With r2SCAN, we obtain for KLi2As (R-3m, no. 166) a calculated bandgap of 0.90 eV.
With HSE06, we obtain for Ru2Co4NiPtAl8 (I4/mmm, no. 139) an E_form of -0.69 eV/atom.
With r2SCAN, we obtain for a (311)-oriented surface of L12 PtNi3 (Pm-3m, no. 221) (d_slab = 6.5 Å) an electron work function of 4.71 eV.
Calculations on Cr2Ag2SbS6 (C2/m, no. 12) with PBEsol yield a polycrystalline shear wave velocity of 1.820 km s⁻¹ and a Debye characteristic temperature from elastic data of 218.6 K.
With PBEsol, we obtain for Sn(Si) in BaCuAlSi2 (I-4m2, no. 119) (1 in every 10 substituted) a density of states N(E) averaged over approximately EF ± 0.4 eV of 0.275 states/eV per atom.
Calculations on Ge(P) (site 3 of 4) in InAl6P4As3 (R3m, no. 160) (1 in every 12 substituted) with r2SCAN yield a lattice parameter a of 3.981 Å, a lattice parameter c of 68.47 Å, an average distance from the dopant site to its 4 nearest neighbors of 2.487 Å and a ΔV_atom/V_atom of 0.630 %.
Calculations on a (100)-oriented surface of MgNiSi (P4/nmm, no. 129) (d_slab = 3.8 Å) with r²SCAN+rVV10 yield a density of states N(E) averaged over approximately EF ± 0.2 eV of 0.589 states/eV per atom.
Calculations on V(Pt)^0 (next to 7 Ag and 5 Pt) in Pt5Ag6 (Cm, no. 8) (33-site supercell, μ_Ag at the Ag-rich limit) with WC (remark: doubtful: it includes the strain energy of another functional's geometry) yield a defect formation enthalpy ΔHf of 1.75 eV.
With PBEsol, we obtain for a (110)-oriented surface of HfRhCoGa (F-43m, no. 216) (d_slab = 8.6 Å) a density of states N(E) averaged over approximately EF ± 0.2 eV of 0.561 states/eV per atom and a maximum site-projected spin moment of 0.000 μ_B.
With LAK, we obtain for a (100)-oriented surface of HgS (Pmn21, no. 31) (d_slab = 15.3 Å) an electron affinity χ of 4.50 eV.
With PBEsol+U, we obtain for a neutral Cu-on-B antisite defect (site 2 of 4) in CuLi6B4O10 (P1, No. 1) (supercell of 42 atoms) a net μ_spin per cell of 2 μ_B and a maximum site-projected spin moment of 0.667 μ_B.
With r2SCAN, we obtain for Mo(Ge) in GeSe2 (I-42d, no. 122) (1 in every 10 substituted) a substitution energy of 0.65 eV.
Calculations on Ni(Pt) (4-fold site) in Ca2TaPt3Si4 (C222, no. 21) (1 in every 9 substituted) with r2SCAN yield a substitution energy of 1.33 eV.
Calculations on the (010) surface of TaRh6Pt5 (Cmmm) (5.8 Å film) with mBEEF yield an electron work function of 5.22 eV.
With HSE06, we obtain for the (110) surface of Cu2HfSe3 (C2/m) (7.5 Å film) an electron affinity χ of 3.80 eV.
Calculations on the (110) surface of MnRuCoGa (F-43m) (4.1 Å film) with HSE06 yield a density of states N(E) averaged over approximately EF ± 0.2 eV of 0.345 states/eV per atom, an electron spin polarization in an energy window around EF of -5.40 % and a maximum site-projected spin moment of 4.423 μ_B.